DFT results

the first transition state in the aqueous cleavage of the Si-O bond of Si(OH)2F-OSiH3 (a cluster model of SiO2) by HF2⁻ with NH4⁺, 3 further explicit waters, etchant at 1 mol/L, its parts already together, associative path; at this point: Si-F forms and H transfer / B3LYP-D4/C-PCM / Si–O(leaving group) distance: 1.628 Å / imaginary frequency magnitude: 166 cm⁻¹ / r(Si–F, forming): 2.172 Å / angle θ between the incipient bond and the bond to the leaving group (LG): 83 deg
the reaction CH3C(CH)NC* → CH3CCH* + CN* on Co/Si-terminated CoSi(100) / rev-vdW-DF2 (remark: not checked against measurements) / reaction energy with each species adsorbed separately: 0.43 eV
an isolated pair of neutral Na and Rb atoms, lowest electronic state found, spin-unrestricted / scalar-relativistic r2SCAN / expectation value of the total spin-squared operator S² at r = 3 Å: 0.00
amorphous InGaZnO4 of low density (5.24 g/cm³), O atom (bonded to 2 In, 1 Ga and 1 Zn; 3.09 Å from the defect) at an O vacancy holding one H (charge -1; as H on metal; the missing O was bonded to 2 In and 1 Ga; nearest metals In at 1.6 Å, In at 2.0 Å, In at 2.9 Å, In at 3.5 Å and Ga at 3.5 Å) / r²SCAN (remark: not checked against measurements; a learned potential made the glass; metals trap two of the electrons, and in HSE06 such forms are almost never as stable as charge +1; without the cell's charged background, about 0.2 eV higher per unit of positive charge; with the core hole its sign may differ) / initial-state O 1s core-level binding energy shift relative to the O average in the defect-free film: 0.31 eV / ΔE_B(O 1s, initial state) with respect to the same site in the defect-free cell: -0.17 eV
amorphous In-Zn-O with In:Zn = 1:1, In atom (bonded to 6 O; 3.06 Å from the defect) at interstitial H (charge -1; as H on metal; nearest metals Zn at 1.7 Å, In at 1.8 Å, In at 3.1 Å, Zn at 3.1 Å and In at 3.3 Å) / r²SCAN (remark: such values missed their lab check, which had only other elements; a learned potential made the glass; usually not the lowest form at this charge; includes a lasting rearrangement of the glass) / ¹¹⁵In C_Q: 188 MHz / electric-field-gradient (EFG) asymmetry η: 0.49
4H-SiC in P63mc, N on C's site next to P on C's site, 4H polytype, charge +1, spin 1/2, on the hexagonal site of C and the hexagonal site of C, about C1 symmetry, nucleus: C with 4 Si at 1.87 to 1.89 Å, 3.26 Å from the atom with the most spin / HSE (remark: sensitive to the k-mesh; rough, as it's sensitive to the k-mesh) / smallest-magnitude principal value of the ¹³C hyperfine tensor: 22.4 MHz / ¹³C hyperfine tensor eigenvalue with the second-largest absolute value: 22.9 MHz / A(¹³C) principal value (largest in magnitude): 27.8 MHz / core-polarization correction to the ¹³C Fermi-contact hyperfine coupling: -0.54 MHz
one F atom replacing one O atom in amorphous In-Ga-Zn oxide (In:Ga:Zn atomic ratio 3:1:1), O site initially coordinated by four In (2.12, 2.24, 2.34, 2.37 Å), Fermi level at the CBM, chemical potentials from ½F₂ and ½O₂ / r²SCAN (remark: a learned potential made the glass; not checked against measurements; one site in one model; the ion has left its site, so it's more like an interstitial near a neutral vacancy; in a larger cell the conduction band may take its electrons) / E^f (q = -1): 0.76 eV
near-interface As dangling bond with two As-Ga back bonds in Al₂O₃/As-terminated GaAs(001), 0.7 Å into the GaAs from interface 1, the upper As-terminated (001) face of GaAs against Al2O3, total charge 0, reaction: among the atoms of As• + HF, a step that breaks As-As, O-Al and F-H and forms As-H, As-As and Al-F / HISS + transition-state theory with a kT/h prefactor (remark: one path at one site in one model; a more direct path may be much lower; an end point may not be fully relaxed; may include a change elsewhere in the stack; not checked against measurements) / log10 of the ZPE-corrected forward rate constant in s⁻¹ at 125 °C: 8.4 / log10 of the ZPE-corrected forward rate constant in s⁻¹ at 400 °C: 10.5
boron-doped wurtzite AlN (16.7% of cation sites), film orientation (0001), +2% biaxial strain, Al₄₀B₈N₄₈ simulation cell, one quasi-random structure / r2SCAN+rVV10 / volume/cation: 19.63 Å^3 / ratio of lattice constants c/a: 1.554 / average internal parameter u: 0.3859 / mean in-plane stress (tensile positive): 9.4 GPa
amorphous Al₂O₃ with 7.2 OH groups/nm², Ti atom (bonded to 4 I, and to 2 O of the surface) of intact adsorbed TiI4, surface coverage 0.90 nm⁻² / r2SCAN+rVV10 (remark: one small patch, and a learned potential made the glass; the surface is metastable, as it has a lower form; partly dissociated, with a bond stretched by over 18%; a bond of the surface opens) / min. Ti-I bond distance: 2.64 Å / longest Ti–I bond: 3.00 Å / minimum Ti–O bond distance to the substrate: 1.97 Å / maximum bond length r_max(Ti–O_surf): 2.04 Å / height above the topmost non-hydrogen atom of the adsorbate-free surface: 0.2 Å
gas-phase reaction PbMe4 → PbMe3 + Me / PBE0-D3(BJ) / bond dissociation enthalpy (BDE) at 298 K: 230.5 kJ/mol / reaction entropy at a temperature of 298 K and a pressure of 1 bar: 164 J/(mol K)
an O vacancy with added H near the interface of amorphous Al2O3 on amorphous InGaZnO4, 0.6 Å into the amorphous Al2O3 from interface 1 / TASK (remark: one site in one model; the passivant doesn't stay bonded at the defect; its depth differs with its charge; the same calculation in HSE06 missed its lab check) / trap energy E_T − E_V for the +3/+1 transition, with respect to the a-InGaZnO₄ valence band: 2.44 eV
CH₂NC(CH₃)NC* on Rh(111) / RPBE//rev-vdW-DF2 (remark: the same calculation in rev-vdW-DF2 missed its lab check) / formation energy relative to CH₄(g), NH₃(g) and H₂(g): 6.18 eV
Cl-covered NiAl(110) at a coverage of 4.3 Cl atoms/nm², starting from the clean surface, reaction 1/2 Cl2(g) → Cl(surface), 0.92 nm² surface cell / rev-vdW-DF2//r2SCAN+rVV10 (remark: r2SCAN+rVV10 missed its lab check) / cumulative average reaction energy up to this coverage, starting from zero: -1.92 eV / average reaction energy from 1.1 per nm² to this coverage: -1.94 eV
amorphous Si3N4 with 4.3 NH2 and 4.3 NH per nm², reaction N-H* + Ru(dmbd)(CO)3 → N-Ru(CO)3(dmbd·H)* (Ru(dmbd)(CO)3 = tricarbonyl(2,3-dimethylbutadiene)ruthenium), 1.16 nm² cell / rev-vdW-DF2//r2SCAN+rVV10 (remark: r2SCAN+rVV10 missed its lab check on barriers; a lower path may exist; its edge-sharing tetrahedra may be unusually reactive; one patch of a glass that a learned potential made; the slab has a lower form) / activation barrier from the adsorbed state: 1.90 eV / transition-state level, with the zero of energy at the separated reactants: 1.24 eV
polar orthorhombic (Pca21) ZrO2 with Cr on 6.25% of the cation sites and compensating vacancies on 1.56% of the O sites, stress-free, one quasi-random Zr30Cr2O63 cell / r2SCAN+rVV10 / effective coordination number of chromium: 5.4 / mean interatomic distance from Cr to its bonded neighbors: 2.004 Å / effective coordination number of zirconium: 6.6 / mean interatomic distance from Zr to its bonded neighbors: 2.139 Å / effective coordination number of oxygen: 3.4 / mean interatomic distance from O to its bonded neighbors: 2.131 Å